formula	symmetry	case	theory	remark	result
PdZnIn4	P4/mmm	Al substituting for In, 1 in 16	HSE06	-	density of states within about 0.4 eV of the Fermi level 0.277 states/eV per atom
orthorhombic ordered Sn0.5Ge0.25Si0.25	Ama2	neutral Ge interstitial, supercell of 32 atoms	r2SCAN	-	density of states within about 0.4 eV of the Fermi level 0.150 states/eV per atom
tetragonal NiAg2Al4	I4mm	neutral vacancy on the Al sublattice (next to 4 Ni), supercell of 35 atoms	PBEsol	-	density of states within about 0.4 eV of the Fermi level 0.402 states/eV per atom
cubic ZnIn2	Fm-3m	neutral Zn-on-In antisite defect, supercell of 24 atoms	HISS	doubtful	density of states within about 0.4 eV of the Fermi level 0.293 states/eV per atom
tetragonal ScCoIn5	P4/mmm	Cu-for-Co substitution, 1/4 substitution	HSE06	-	density of states within about 0.4 eV of the Fermi level 0.349 states/eV per atom
YCu4	Fmmm	-	HISS	-	density of states within about 0.4 eV of the Fermi level 0.349 states/eV per atom
SnZnCrSe4	Imma	Sb substituting for Sn, 1 in 4	r2SCAN	-	density of states within about 0.4 eV of the Fermi level 0.322 states/eV per atom; spin polarisation near the Fermi level 35.44 %; net spin moment of the cell 12.1 μB; largest spin moment on one atom 3.222 μB
orthorhombic Sc2Pd5Al	Pbam	W-for-Sc substitution, 1/8 substitution	HSE06	-	density of states within about 0.4 eV of the Fermi level 0.493 states/eV per atom
cubic RuO2 (ruthenium oxide)	Pa-3	Se-for-O substitution, 1/32 substitution	r2SCAN	-	density of states within about 0.4 eV of the Fermi level 0.542 states/eV per atom
tetragonal Pt3Al	P4/mbm	-	LAK	-	density of states within about 0.4 eV of the Fermi level 0.505 states/eV per atom
rhombohedral Ta3W2Mo3	R-3m	-	r2SCAN+rVV10+SOC	-	density of states within about 0.4 eV of the Fermi level 0.523 states/eV per atom
Sr2MnCu3Ge4	C222	Ta substituting for Sr, 1 in 6	PBEsol	-	density of states within about 0.4 eV of the Fermi level 0.423 states/eV per atom; spin polarisation near the Fermi level 4.54 %; largest spin moment on one atom 3.280 μB
orthorhombic ordered Sn0.5Ge2.5C	Pmm2	-	HSE06	doubtful	density of states within about 0.4 eV of the Fermi level 0.222 states/eV per atom
In3N2As	Cm	-	r2SCAN	-	density of states within about 0.4 eV of the Fermi level 0.068 states/eV per atom
cubic YbNi2	Fd-3m	neutral Yb-on-Ni antisite defect, supercell of 24 atoms	PBEsol	doubtful	density of states within about 0.4 eV of the Fermi level 4.832 states/eV per atom
monoclinic Ru3PtPd2Si3	Pm	neutral vacancy on the Ru sublattice (next to 3 Pd, 2 Pt, 3 Ru and 5 Si), supercell of 36 atoms	PBEsol	-	density of states within about 0.4 eV of the Fermi level 0.660 states/eV per atom
hexagonal CaLaPt4Sn2	P-6m2	Pb-for-Sn substitution, 1/8 substitution	PBEsol	-	density of states within about 0.4 eV of the Fermi level 0.505 states/eV per atom
tetragonal VPt6Pd	P4/mmm	neutral vacancy on the Pt sublattice (next to 2 Pd, 8 Pt and 2 V), supercell of 32 atoms	r2SCAN+rVV10	-	density of states within about 0.4 eV of the Fermi level 0.940 states/eV per atom
tetragonal Rh2In2Sn	P4/mbm	Ge-for-Sn substitution, 1/6 substitution	PBEsol	-	density of states within about 0.4 eV of the Fermi level 0.449 states/eV per atom
tetragonal MoPd6Zn	P4/mmm	-	HSE12	-	density of states within about 0.4 eV of the Fermi level 0.235 states/eV per atom
monoclinic YPd8Cu4	C2/m	neutral vacancy on the Pd sublattice (14-fold site), supercell of 26 atoms	r2SCAN-L	-	density of states within about 0.4 eV of the Fermi level 0.773 states/eV per atom
orthorhombic Ca5Sn2Sb	Fmmm	In-for-Sn substitution, 1/8 substitution	LDA	-	density of states within about 0.4 eV of the Fermi level 0.405 states/eV per atom
ZrGaSe	P4/nmm	neutral Se-on-Ga antisite, 24-atom cell	r2SCAN+SOC	-	density of states within about 0.4 eV of the Fermi level 0.283 states/eV per atom
tetragonal BaIr2B2	I4/mmm	neutral vacancy on the Ba sublattice, supercell of 25 atoms	PBEsol	-	density of states within about 0.4 eV of the Fermi level 0.303 states/eV per atom
La4Ir3Ga	Pmm2	Fe substituting for Ir (site 2 of 3), 1 in 12	PBEsol	-	density of states within about 0.4 eV of the Fermi level 0.797 states/eV per atom; spin polarisation near the Fermi level -6.69 %; net spin moment of the cell 2.196 μB; largest spin moment on one atom 2.071 μB
orthorhombic NiCo2Ge2	Pmma	As-for-Ge substitution (9-fold site), 1/12 substitution	r2SCAN	-	density of states within about 0.4 eV of the Fermi level 0.646 states/eV per atom
cubic MgZrRhNi	F-43m	neutral Rh-on-Zr antisite defect, supercell of 32 atoms	HSEsol	-	density of states within about 0.4 eV of the Fermi level 0.488 states/eV per atom
Hf4SeS	P-6m2	Zr substituting for Hf (3-fold site), 1 in 16	PBEsol	-	density of states within about 0.4 eV of the Fermi level 0.478 states/eV per atom
monoclinic Mo3Ge4Si2	C2/m	In-for-Ge substitution (next to 3 Ge, 5 Mo and 2 Si), 1/12 substitution	PBEsol	-	density of states within about 0.4 eV of the Fermi level 0.259 states/eV per atom
tetragonal BaAg2GaGe	P4/nmm	neutral vacancy on the Ga sublattice, supercell of 30 atoms	HSE06	-	density of states within about 0.4 eV of the Fermi level 0.478 states/eV per atom
tetragonal CrPt12Pd3	P4/mmm	-	LDA	-	density of states within about 0.4 eV of the Fermi level 1.436 states/eV per atom; spin polarisation near the Fermi level 13.52 %; largest spin moment on one atom 2.533 μB
tetragonal TiV5Sn2	P-4m2	neutral vacancy on the vanadium sublattice (next to 2 Ti), supercell of 32 atoms	HSE06	-	density of states within about 0.4 eV of the Fermi level 0.784 states/eV per atom